DFT results

formula	space group	case	theory	remark	electron affinity (EA) [eV]	expt.
Al₂TeSe	-	2D form	DFT (PBE)	doubtful	3.60	-
Sn₂S₃Se	Pm	2D form, 1-layer-thick film	SCAN	doubtful	5.38	-
(100) HfO₂ surface	P4₂/nmc	3.5-Å-thick slab	DFT (LDA)	-	2.55	HfO2 (phase not stated): electron affinity 2.5 eV
α-cristobalite GeO2	P41212	(001) surface, 5.5 Å film	HSE03	-	5.71	-